First-principles data

Ag2CdSnTe2Se2 (space group P1) was studied in r2SCAN, where its density equals 5.78 g/cm³, its energy above competing phases equals 10 meV/atom and its cohesive energy equals 2.80 eV/atom.
Within HSE06, In7Ag16SbB8S32 (space group P1, no. 1) (spin-unpolarized) is found to have a volume of 20.3 Å³ per atom.
In8Se12S3 (space group C2/c, no. 15) was studied in r²SCAN+rVV10, where its volume equals 27.2 Å³ per atom.
Within r²SCAN+rVV10, GdSbTe3 (space group R3m, no. 160) is found to have a computed band gap of 0.92 eV.
A neutral N vacancy in MgTiN2 (space group R32) was studied in r2SCAN, where its change of the net moment by a vacancy equals 0.00 μB.
BeHg3Te4 (space group I-42m, no. 121) was studied in the study of doping limits (r²SCAN, against HSE06's band edges), where its n-type doping limit below the conduction-band bottom equals -0.08 eV and its p-type doping limit above the valence-band top equals -0.30 eV.
Mg3Ir3Si8 (space group F-43m) was studied in r2SCAN, where its elongation of the equilibrium shape equals 1, its flatness of the equilibrium shape equals 1, its mean surface energy of the equilibrium shape equals 1.299 J/m², its formation energy of a 5 nm particle equals -0.314 eV per atom and its sphericity of the equilibrium shape equals 0.93.
The (001) surface plane of AgGeSiP3 (space group Cm, no. 8) was studied in the study of adsorption in HSE06+D4 (starting from r²SCAN's structures), where its adsorption energy of CO by HSE06+D4 equals -0.43 eV.
Within the study of a defect (r²SCAN, against HSE06's band edges), interstitial S in Cu2CdSiSe4 (space group Pmn21) is found to have a defect's formation energy in mid-gap, under the growth that favours it of 2.53 eV and an interstitial's formation energy in mid-gap, from its element of 1.60 eV.
GeNbTe6 (space group Pm, no. 6) was studied in r²SCAN+D4, where its net moment equals 0.00 μB per atom.
Within r2SCAN, the (10-10) surface plane of AlRhTh (space group P-62m, no. 189) is found to have a work function of 2.84 eV.
Ni3CuO6 (space group P-1, no. 2) was studied in r2SCAN, where its mean surface energy of the equilibrium shape equals 0.979 J/m², its share of the equilibrium shape on its main form of face equals 28 %, its flatness of the equilibrium shape equals 1.15 and its formation energy of a 5 nm particle equals -0.858 eV per atom.
Within G0W0@r²SCAN, Ba2ZnP2O8 (space group P-3m1, no. 164) is found to have a computed band gap by G0W0 of 7.53 eV.
ZrCs2Te3O12 (space group R-3m, no. 166) was studied in r²SCAN+rVV10, where its density equals 5.62 g/cm³, its energy above competing phases equals -104 meV/atom and its cohesive energy equals 4.59 eV/atom.
Interstitial Fe in HfTaN (space group P4/nmm) was studied in r2SCAN (remark: with the framework broken), where its binding energy of one added Fe atom equals -5.30 eV.
Within r2SCAN, As2TeSe2 (space group P2_1/c, no. 14) is found to have a density of 4.88 g/cm³, an energy above competing phases of -3 meV/atom and a cohesive energy of 2.71 eV/atom.
Within LDA, L10 GaTi (space group P4/mmm, no. 123) is found to have a shear modulus of 80 GPa and a Young's modulus of 202 GPa.
The (331) surface plane of LuB12 (space group Fm-3m, no. 225) was studied in r2SCAN, where its surface energy equals 2.85 J/m².
Within HSE06, Ca3Ta2O8 (space group I41/a) is found to have a volume of 13.2 Å³ per atom.
Zr2HfC2 (space group C2/m, no. 12) was studied in r2SCAN, where its mean surface energy of the equilibrium shape equals 2.03 J/m², its share of the equilibrium shape on its main form of face equals 55 %, its flatness of the equilibrium shape equals 1.02, its elongation of the equilibrium shape equals 1.04, its sphericity of the equilibrium shape equals 0.86 and its formation energy of a 5 nm particle equals -0.623 eV per atom.
Within a fit to the RPA's screening (on r²SCAN's bands), InNaSe2 (space group I-42d, no. 122) is found to have an inverse range of the screening of 1.11 Å⁻¹.
Within r2SCAN, NaMgAu5 (space group I-4m2) is found to have an energy of formation of -0.35 eV per atom.
Within r2SCAN, AlZr5 (space group Cmmm, no. 65) is found to have a volume of 21.8 Å³ per atom.
Zr16MgPb15O48 (space group Imm2, no. 44) was studied in HSE06, where its volume equals 14.5 Å³ per atom.